Simulation summary

Crystal	Space group	Functional	Remark	CBM effective mass [m0]
rhombohedral AlAuS$_{2}$	R$\bar{3}$m	DFT-LDA	-	0.29
tetragonal Li$_{2}$RbSeCl	I4mm	LAK	-	0.45
cubic TiMgF$_{6}$	Fm$\bar{3}$m	DFT-LDA	doubtful	5.03
cubic IrPSe	P2$_{1}$3	vdW-DF2	-	0.41
monoclinic Sr$_{4}$SeSBr$_{4}$	C2/m	r2SCAN+D3(BJ)	doubtful	0.76
orthorhombic Sr$_{3}$BrCl$_{5}$	Amm2	r2SCAN meta-GGA	-	0.60
orthorhombic AgLiTe	Cmme	r2SCAN meta-GGA	-	0.71
rhombohedral Hf$_{3}$Si$_{3}$N$_{8}$	R$\bar{3}$m	HISS+SOC	-	0.49
Cd4As5P3	P2	DFT (PBEsol)	-	0.23
trigonal CdZnSrF$_{6}$	P312	WC	-	0.55
tetragonal GaMg$_{2}$AgO$_{4}$	I$\bar{4}$2m	HISS	-	0.36
tetragonal Hg$_{4}$PbSe$_{4}$Te	I$\bar{4}$m2	r2SCAN meta-GGA	doubtful: the gap is so narrow that the bands may be inverted	0.08
ScAsSe3	P21/m	GLLB-SC	doubtful	0.21
trigonal InLiKCsCl$_{6}$	P3m1	PBEsol+D3	-	0.63
AgAuAl2S4	I-4	N12	-	0.23
WMo2S2Se4	Cm	TASK	doubtful	0.74
orthorhombic Be$_{3}$Mg$_{2}$S$_{4}$Se	Imm2	DFT (PBEsol)	-	0.44
monoclinic Zn$_{2}$CaSrTe$_{2}$O$_{10}$	C2	r2SCAN meta-GGA	-	0.37
CdMg2SeTe2	I-4m2	DFT (PBEsol)	-	0.13
InSiCN	P3m1	r2SCAN meta-GGA	-	0.23
monoclinic AlScCs$_{2}$Te$_{4}$	C2	GAM	doubtful	1.85
ScIn2AlN4	P2/m	AM05	-	0.16
rhombohedral ScRbTe$_{2}$	R$\bar{3}$m	r2SCAN meta-GGA	-	0.67
Na2 S4 Sc1 Y1	P-3m1, No. 164	MS-PBEl	-	0.73